Calculated properties

Within HSE06 on r2SCAN geometries, an In atom (bonded to 6 O at 2.09 to 2.45 Å) in melt-quenched amorphous InGaZnO4 (quench rate 270 K/ps) (pristine structure from quench run 4) (remark: such values missed their lab check, which had only other elements; a learned potential made the glass) is found to have a quadrupole coupling C_Q of ¹¹⁵In of 192 MHz.